NaH3Se2O6 (P21/c): theory against experiment

### Density
| source | value | notes |
|---|---|---|
| r2SCAN+rVV10 | 3.39 g/cm³ | calculated |
| r2SCAN meta-GGA | 3.24 g/cm³ | calculated |
| experiment | 3.2 g/cm³ | 298 K, directly measured density |
| experiment | 3.18 g/cm³ | 298 K, X-ray density, X-ray diffraction |

### Band gap
| source | value | notes |
|---|---|---|
| optB88-vdW | 4.03 eV | calculated |
| B3LYP, on the r2SCAN structure | 6.15 eV | calculated |
| r2SCAN with spin-orbit coupling, on the r2SCAN structure | 4.75 eV | calculated |
| DD-r2SCANH with spin-orbit coupling, on the r2SCAN structure | 7.73 eV | calculated |
| PBEsol with ACBN0's U's, on the r2SCAN structure | 5.31 eV | calculated |
| HSE06 hybrid DFT | 5.77 eV | calculated |
| r2SCAN meta-GGA | 4.74 eV | calculated |
| DFT (PBE) | 4.27 eV | calculated |
| DFT (PBEsol) | 4.23 eV | calculated |
| PBE0 | 6.76 eV | calculated |
| G0W0 from r2SCAN, plus r2SCAN's shift by spin-orbit coupling, on the r2SCAN structure | 7.34 eV | calculated |
| GW (G0W0 from r2SCAN) | 7.34 eV | calculated |
| r2SCAN0 | 7.01 eV | calculated |
| G0W0 from HSE06, on the r2SCAN structure | 7.78 eV | calculated |
| experiment | 4.9 eV | optical gap, single crystal, 298 K, approximate value, optical absorption edge |
| experiment | 4.95 eV | optical gap, α, single crystal, 293 K, optical absorption edge |

### Formation energy
| source | value | notes |
|---|---|---|
| rVV10 | -1.097 eV/atom | calculated |
| revTPSS | -0.943 eV/atom | calculated |
| HSE06 hybrid DFT | -1.03 eV/atom | calculated |
| DFT (PBEsol) | -1.112 eV/atom | calculated |
| rev-vdW-DF2 | -1.082 eV/atom | calculated |
| DFT-LDA | -1.306 eV/atom | calculated |
| MS2 | -1.019 eV/atom | calculated |
| DFT (PBE) | -1.035 eV/atom | calculated |
| HSEsol | -1.098 eV/atom | calculated |
| optB86b-vdW | -1.092 eV/atom | calculated |
| optB88-vdW | -1.109 eV/atom | calculated |
| PBE0 | -1.032 eV/atom | calculated |
| PBE+D3 | -1.078 eV/atom | calculated |
| r2SCAN meta-GGA | -1.077 eV/atom | calculated |
| experiment | -1316.6 kJ/mol, or -1.1372 eV/atom | formation enthalpy, single crystal, 298.15 K, solution/reaction calorimetry |